Calculated properties

| Formula | Symmetry | System | Theory | Remark | Result |
|---|---|---|---|---|---|
| ferroelectric orthorhombic HfO2 | - | Ta_{Hf}-Al_{Hf} associate, charge -1, spin 1/2, about C1 symmetry, nucleus: O with 1 Al at 2.04 Å, 2 Hf at 2.15 to 2.28 Å and 1 Ta at 2.26 Å, 2.26 Å from the atom with the most spin | DD-PBE0 on HSE06 geometries | the electron may be partly the host's own | ¹⁷O Fermi contact term -0.51 MHz; ¹⁷O dipolar hyperfine coupling T (A∥ = a_iso + 2T) -4.06 MHz; e²qQ/h for ¹⁷O -1.33 MHz; site spin magnetisation (Voronoi-cell integration) 0.037 electrons |
| ordered Hf0.5Zr0.5O2 | Pc, No. 7 | Va_{Hf}-W_{Hf} associate, polar orthorhombic phase, Hf and Zr in alternate (001) planes, charge -1, spin 1/2, about C1 symmetry, nucleus: O with 2 Zr at 2.15 to 2.28 Å, 2 Hf at 2.17 to 2.25 Å and 1 O at 2.23 Å, 2.23 Å from the atom with the most spin | HSE06 | this charge is never the stable one | ¹⁷O Fermi contact term -46.9 MHz; ¹⁷O dipolar hyperfine coupling T (A∥ = a_iso + 2T) -25.7 MHz; e²qQ/h for ¹⁷O -1.89 MHz; quadrupolar asymmetry parameter ηQ 0.77; site spin magnetisation (Voronoi-cell integration) 0.149 electrons; PAW-sphere s spin population of the atom 0.007 electrons |
| monoclinic ZrO2 | - | Cr_{Zr}, charge -1, spin 3/2, about C1 symmetry, nucleus: O with 1 Cr at 1.94 Å and 2 Zr at 2.05 to 2.07 Å, 1.94 Å from the atom with the most spin | DD-PBE0 on HSE06 geometries | - | ¹⁷O Fermi contact term 2.28 MHz; ¹⁷O dipolar hyperfine coupling T (A∥ = a_iso + 2T) 2.04 MHz; e²qQ/h for ¹⁷O -1.96 MHz; site spin magnetisation (Voronoi-cell integration) 0.008 electrons |
| β-Ga2O3 | - | Au_{Ga}, charge -1, spin 1/2, on the Ga site with 6 O at a mean 2.00 Å, about C1 symmetry, nucleus: O with 3 Ga at 1.85 to 2.05 Å and 1 Au at 2.25 Å, 2.25 Å from the atom with the most spin | r2SCAN on HSE06 geometries | in a test radical the isotropic part was over 25% off the all-electron value | ¹⁷O Fermi contact term -67.1 MHz; ¹⁷O dipolar hyperfine coupling T (A∥ = a_iso + 2T) -16.0 MHz |
| MgO (magnesium oxide) | Fm-3m, No. 225 | H_{i}-B_{Mg} associate, charge +1, spin 1/2, about Cs symmetry, nucleus: O with 1 B at 1.47 Å and 4 Mg at 2.12 to 2.24 Å, 1.47 Å from the atom with the most spin | r2SCAN on HSE06 geometries | this charge is never the stable one; in a test radical the isotropic part was over 25% off the all-electron value | ¹⁷O Fermi contact term -22.3 MHz; ¹⁷O dipolar hyperfine coupling T (A∥ = a_iso + 2T) -5.31 MHz |
| α-Al2O3 | R-3c | La on Al's site next to Si on Al's site, charge 0, spin 1/2, about C1 symmetry, nucleus: O with 3 Al at 1.81 to 2.01 Å, 2.35 Å from the atom with the most spin | DD-PBE0 on HSE06 geometries | this charge is never the stable one | ¹⁷O Fermi contact term -104 MHz; ¹⁷O dipolar hyperfine coupling T (A∥ = a_iso + 2T) -12.8 MHz; e²qQ/h for ¹⁷O 2.15 MHz; site spin magnetisation (Voronoi-cell integration) 0.094 electrons |
| HfSiO4 | I41/amd | Ni on Hf's site, charge -2, spin 1, about C2v symmetry, nucleus: O with 1 Si at 1.61 Å, 1 Ni at 2.07 Å and 1 Hf at 2.18 Å, 2.07 Å from the atom with the most spin, mean of 2 alike | HSE06 | - | ¹⁷O Fermi contact term -23.5 MHz; ¹⁷O dipolar hyperfine coupling T (A∥ = a_iso + 2T) -3.24 MHz; e²qQ/h for ¹⁷O 3.16 MHz; quadrupolar asymmetry parameter ηQ 0.73; site spin magnetisation (Voronoi-cell integration) 0.028 electrons; PAW-sphere s spin population of the atom 0.005 electrons |